We ran r2SCAN on an O atom (bonded to 1 In, 1 Ga and 1 Zn; to 2 In, 1 Ga and 1 Zn without the defect; 3.69 Å from the defect) at interstitial H (charge -1; as a hydroxyl; nearest metals Zn at 2.6 Å, In at 2.7 Å, Ga at 2.8 Å, In at 2.9 Å and In at 2.9 Å) in amorphous oxide with a metal composition of In:Ga:Zn = 5:1:6 (remark: such values missed their lab check; a learned potential made the glass; it may ionize in a larger cell; metals trap two of the electrons, and in HSE06 such forms are almost never as stable as charge +1) and found that its ¹⁷O C_Q is 3.53 MHz and its quadrupole asymmetry parameter η is 0.64.

We ran RPBE//rev-vdW-DF2 on the reaction NiCp(NO)* → Ni(cyclo[CCHCHCHCH])(NO)* + H* on Al/Ni-terminated NiAl(110) precovered with 6.4 CH3 per nm² (0.94 nm² cell) (remark: the layer rearranges into a higher form than its reference, and a lower one may exist; the reactant is unbound in this method, so this means little) and found that its activation energy (Ea) relative to the adsorbed reactant state is 2.74 eV.

We ran r²SCAN+rVV10 on the reaction Ga* + 3 F* + 3 SiH4(g) → Ga vacancy + GaH3(g) + 3 SiH3F(g) at a top Ga atom (originally bonded to 5 F) on GaF3(01-12) at its fivefold site (2.01 nm² cell) (remark: this method missed its lab check on which materials etch) and found that its ΔE_rxn per atom removed (overall reaction) is 3.24 eV.

When the La_Al-Si_Al associate in corundum (Al2O3) (charge 0, spin 1/2, about C1 symmetry, nucleus: Si with 3 O at 1.69 to 1.72 Å, part of the defect and with the most spin) is calculated with PBEsol on HSE06 geometries (remark: this charge is never the stable one), the spin-up minus spin-down electron count in the atom's Voronoi cell is 0.458 electrons.

We ran RPBE on r²SCAN geometries on the point defect Ir_N in WN (Pm-3m, cubic) (remark: not checked against measurements) and found that its Ir impurity formation energy, referenced to bulk Ir and N2 is 3.66 eV.

We ran TASK on r²SCAN+rVV10 geometries on phosphorus-doped 2H-MoS2 (P63/mmc) at a doping level of 5.8×10²⁰ atoms/cm³ (1.56% S-site substitution) (bulk layered crystal, periodic array of neutral dopants, at the undoped r2SCAN+rVV10 lattice, no spin-orbit coupling) (remark: not checked against measurements) and found that its band velocity at EF normalised to the undoped value after correction for band folding by the dopant array is 0.94, its band-unfolding weight on the Fermi surface is 79 %, its contribution of phosphorus orbitals to the band on the Fermi surface (FS) is 5.9 % and its projected weight of the undoped band on the atom to be replaced, at the Fermi surface is 0.5 %.

We ran DD-PBE0 on HSE06 geometries on the Si_Ga-Va_P associate in GaP (charge -1, spin 1/2, about C1 symmetry, nucleus: Ga with 3 P at 2.39 to 2.41 Å, with the most spin) (remark: a lower, rearranged state exists; the isotropic part lacks core polarization) and found that its gallium-69 contact hyperfine constant is 2179 MHz and its ⁶⁹Ga anisotropic hyperfine parameter b (A∥ = a + 2b) is 66.3 MHz.

We ran PBEsol on a single In adatom on monolayer 1T-PtSe2 (remark: the same calculation in r2SCAN+rVV10 missed its lab check on metal adatoms) and found that its adsorption energy relative to the free atom (negative = bound) is -1.892 eV.

When 4H-SiC(000-1), with one H on each top C atom, after adsorbing 12.2 H per nm² (0.98 nm² cell) is calculated with r²SCAN+rVV10 (remark: a rebuilt layer, which a real surface needn't reach; on the hexagonally stacked one of this polytype's two terraces), the mean net atomic charge (Bader) of added H with 1 C neighbors is -0.01 e and the mean bonded H-C interatomic distance, added H attached to 1 C is 1.084 Å.

When the aqueous conversion of [NiBr2(H2O)4] (octahedral, triplet) to [NiBr2(H2O)3] (square pyramidal, triplet) (balanced by liquid water) is calculated with r²SCAN-D4/SMD//B3LYP-D4 with no outer waters (remark: not checked against measurements), the ΔG° at 25 °C is 21.0 kJ/mol.

When a SiO2(10-10) slab (P3_121, trigonal) (α-quartz structure, 17.0 Å slab, relaxed in the 1×1 cell, a corrugated cut whose sides interlock by 1.15 Å, with O outermost on both sides, on one of the slab's two faces, for the Si atom 0.83 Å below the outermost atom) is calculated with r2SCAN (remark: the slab may have begun to change phase, so it may depend on the thickness; may depend on the slab's thickness), the atomic displacement along the outward surface normal from the bulk-truncated position is 0.54 Å, the displacement parallel to the surface from the ideal bulk site is 1.01 Å, the q_Bader is 3.25 e and the closest Si-O contact is 1.605 Å.

We ran CCSD(T)//ωB97X-D3(BJ) on the gas-phase dissociative ionization e⁻ + SeMe(SMe) → SeMe + SMe⁺ (rearranged) + 2 e⁻ (remark: not checked against measurements) and found that its 0 K thermochemical threshold energy is 10.24 eV.

When the Sc_Hf-W_Hf associate in ordered Hf0.5Zr0.5O2 (Pc, monoclinic) (polar orthorhombic phase, Hf and Zr in alternate (001) planes, charge +1) is calculated with r2SCAN, the O Bader charge (one atom, 0.9 Å from the defect center) is -1.11 e, the O Bader charge (one atom, 2.0 Å from the defect center) is -1.31 e, the O Bader charge (one atom, 2.3 Å from the defect center) is -1.32 e, the O Bader charge (one atom, 2.5 Å from the defect center) is -1.23 e, the average net Bader charge of 2 oxygen atoms at a distance of 2.6 Å from the defect centre is -1.27 e and the O Bader charge (one atom, 2.9 Å from the defect center) is -1.35 e.

We ran r²SCAN+rVV10 on F2 on the 0.5 ML threefold-O (2×1) precovered W(110) surface (coverage 0.88 per nm², reacted: split into 2 × F (on W), 1 F-F bond opened) and found that its Ec^nl contribution to E_ads is -0.22 eV.

We ran LAK on r²SCAN geometries on an In atom (with a share of the trapped electrons; neighbours O at 2.14, 2.15, 2.19 and 2.23 Å; nearest metal In at 2.87 Å; 2.23 Å from the defect) at an O vacancy (charge 0; the missing O was bonded to 3 In and 1 Zn; nearest metals In at 1.9 Å, In at 2.2 Å, Zn at 2.5 Å, In at 2.6 Å and Ga at 3.2 Å) in amorphous oxide with a metal composition of In:Ga:Zn = 4:1:1 (remark: such values missed their lab check, which had only other elements; a learned potential made the glass) and found that its ¹¹⁵In quadrupolar coupling constant C_Q is 232 MHz and its quadrupole asymmetry parameter η is 0.75.

When interstitial H near the Al2O3/In-terminated InP(001) interface (0.3 Å into the InP from interface 2, the lower cation-terminated (001) face of InP against Al2O3, bonded to 1 O at charge +1, bonded to 1 O at charge -1) is calculated with HSE06 (remark: one site in one model; one charge is only metastable; includes a wider rearrangement of the stack; the H stays a proton, with its electrons on the stack's own atoms; not converged with the cell's size; this method missed its lab check; includes rebonding), the optical (vertical) defect level for charge -1 → 0, referenced to the valence band edge of InP is 1.14 eV, the energy gained by relaxing the defect in charge state 0 from the geometry of charge state -1 is 0.58 eV and the configuration-coordinate difference ΔQ between the 0 and -1 charge states is 10.8 amu^½ Å.

We ran LAK on r²SCAN geometries on an O atom (bonded to 3 Ga at 1.87 to 1.92 Å) (the lower in coupling of 2 such) in glassy Ga2O3 (defect-free, quenched sample 8) (remark: such values missed their lab check; a learned potential made the glass) and found that its ¹⁷O C_Q is 3.75 MHz.

When the reaction SiHCl3* → SiHCl2* + Cl* on Si-terminated tetragonal MoSi2(112) precovered with 14.5 F per nm² (1.24 nm² cell) is calculated with optB88-vdW//rev-vdW-DF2 (remark: not checked against measurements; the surface itself rearranges; the layer rearranges into a higher form than its reference, and a lower one may exist; an adsorbed state may be short-lived; the layer has a lower arrangement that the search missed; may include a further rebuilding of the surface), the reaction energy for separately adsorbed reactants and products is 0.65 eV.

We ran r2SCAN on F on O's site in amorphous In-Zn oxide (In:Zn = 1:5) (at an O site originally bonded to Zn at 2.00 Å, Zn at 2.11 Å, In at 2.15 Å, In at 2.21 Å) (remark: a learned potential made the glass; not checked against measurements; one site in one model) and found that its Fermi level, counted upwards from the conduction band minimum, at which the ion takes two electrons and parts into a neutral O vacancy and a distant ion (charge +1) is 0.90 eV.

We ran RPBE//r²SCAN+rVV10 on the reaction 1/2 I2(g) → I(surface) on initially bare Pt(111), after adsorbing 11.2 I per nm² (0.80 nm² cell) (remark: r2SCAN+rVV10 missed its lab check; a rebuilt layer, which a real surface needn't reach; r2SCAN+rVV10's magnetism here may be an artefact) and found that its mean energy of reaction for raising the coverage from 7.5 per nm² to this value is 0.15 eV.

We ran r²SCAN+rVV10 on the band of the antisymmetric Al-N stretch of NH bonded to three Al (one mode per cell) at the reacting site before the step O-H* + HfCl4 → O-HfCl3* + HCl on AlN(10-10) passivated with one OH group on every outermost Al and one H atom on every outermost N (0.9 nm² cell) (remark: less sure, as it couples to atoms that were held) and found that its harmonic vibrational frequency is 664 cm⁻¹.

When an O atom (bonded to 2 In and 1 Ga at 1.82 to 2.22 Å) in amorphous In-Ga-Zn oxide (In:Ga:Zn = 3:2:1) (defect-free, quenched sample 7) is calculated with r²SCAN with semicore states (remark: such values missed their lab check; a learned potential made the glass; the sign means little, as η is near 1), the ¹⁷O C_Q is -4.93 MHz.

When interstitial N at the coincidence interface of B20 CoSi(001) with two sheets of graphene (one solute atom per 0.77 nm², matched at 4:15 surface cells, rotated by 15°, graphene strained by 0.8% and -3%) is calculated with r²SCAN+rVV10 (remark: the same calculation in r2SCAN missed its lab check; an idealized interface, with no sites tried inside the graphene; r2SCAN probably overstates its magnetism; may not be fully relaxed; the host has moments that may be an artifact; the interface was relaxed in a higher electronic state), the Rice-Wang change in work of separation per solute atom, solute on the CoSi fracture surface (negative if embrittling) is -0.12 eV and the change in Griffith work of interfacial separation due to the solute, per unit area, solute on the CoSi free surface after cleavage is -0.03 J m⁻².

When substitutional technetium on the hafnium site in monoclinic HfO2 (charge +1, spin 1, about C1 symmetry, nucleus: Hf with 7 O at 2.03 to 2.24 Å, 3.41 Å from the atom with the most spin) is calculated with r²SCAN on HSE06 geometries (remark: hardly checked against measurements for such a metal; the isotropic part lacks core polarization), the ¹⁷⁷Hf isotropic hyperfine parameter a_iso is 8.72 MHz and the axial part (A∥ − A_iso)/2 of the ¹⁷⁷Hf hyperfine tensor is 0.62 MHz.